crystal & symmetry & measured & theory & result \\
\hline
Gd2CBr & P6_3/mmc & - & r2SCAN+rVV10 & density 7.96 g/cm³; energy above competing phases -59 meV/atom; cohesive energy 5.59 eV/atom; states at Fermi level 0.25 per eV per atom \\
Ca2BiO2(AsO4) & Cmc2_1 & - & r²SCAN & density 5.20 g/cm³; cohesive energy 4.94 eV/atom \\
Ca2VReO6 & P2_1/c & - & r²SCAN & density 6.11 g/cm³; energy above competing phases 28 meV/atom; cohesive energy 6.02 eV/atom; states at Fermi level 0.09 per eV per atom \\
Sc2NbC2 & P-3m1 & - & r²SCAN & density 4.71 g/cm³; energy above competing phases -33 meV/atom; states at Fermi level 0.35 per eV per atom \\
CdGaCrF5 & Pmmm & - & r2SCAN+U & density 3.71 g/cm³ \\
glaserite-type K3YV2O8 & - & - & r²SCAN & density 3.17 g/cm³; energy above competing phases 6 meV/atom; cohesive energy 5.57 eV/atom \\
Na2BeH4 & Fddd & - & r²SCAN & density 1.26 g/cm³; energy above competing phases 18 meV/atom; cohesive energy 2.47 eV/atom \\
EuYbPCl & P-3m1 & - & r²SCAN & density 6.32 g/cm³; energy above competing phases 42 meV/atom; cohesive energy 4.11 eV/atom; states at Fermi level 0.61 per eV per atom \\
Cs3Mo2Cl9 & R3m & - & r2SCAN+U+rVV10 & density 3.71 g/cm³; energy above competing phases -83 meV/atom \\
NiV2Br6 & Pnnm & - & r2SCAN+rVV10 & density 5.02 g/cm³; cohesive energy 3.65 eV/atom \\
MnTcBr6 & P-31m & - & r2SCAN+U+rVV10 & density 4.50 g/cm³ \\
Sr2(OH)3F & P2_1 & - & r2SCAN+rVV10 & density 3.91 g/cm³; cohesive energy 4.62 eV/atom \\
Sr2FeN2 & C2/m & - & r²SCAN & density 4.70 g/cm³; energy above competing phases 14 meV/atom; cohesive energy 4.30 eV/atom \\
CoIrB2 & Pmc2_1 & - & r²SCAN & density 12.70 g/cm³; energy above competing phases 103 meV/atom; cohesive energy 6.23 eV/atom; states at Fermi level 0.21 per eV per atom \\
orthorhombic LaFeO3 & - & density 6.63 g/cm³ (orthorhombic) & GGA-PBE & density 6.51 g/cm³; energy above competing phases -21 meV/atom; cohesive energy 6.10 eV/atom \\
Fr2PtTe2 & Immm & - & optB86b-vdW & density 7.67 g/cm³; energy above competing phases -41 meV/atom \\